Calculated properties

We ran r²SCAN on a Zn atom (bonded to 4 O; 3.44 Å from the defect) at an O vacancy (charge +2; the missing O was bonded to 1 In, 1 Ga and 1 Zn; nearest metals Zn at 2.4 Å, In at 2.5 Å, Ga at 2.7 Å, Zn at 3.0 Å and In at 3.2 Å) in amorphous InGaZnO4 of low density (5.53 g/cm³) (remark: such values missed their lab check; a learned potential made the glass) and found that its nuclear quadrupole coupling constant C_Q of ⁶⁷Zn is 8.4 MHz and its asymmetry parameter of the nuclear quadrupole interaction is 0.85.